DFT results

Calculations on the Fd-3m ZnCr2O4(111)/P6_3/mmc WSe2(0001) heterojunction with r2SCAN+rVV10 with HSE06 band edges yield a valence offset (film less substrate) of -1.44 eV and a conduction offset (film less substrate) of 1.40 eV.
Calculations on P2_1/c ZrO2(11-1) contacted by P6_3/mmc Tl(10-11) with r2SCAN+rVV10 with HSE06 band edges (remark: this method failed a lab check: a barrier's change between two metals on one substrate) yield an electron barrier of 1.15 eV and a hole barrier of 4.05 eV.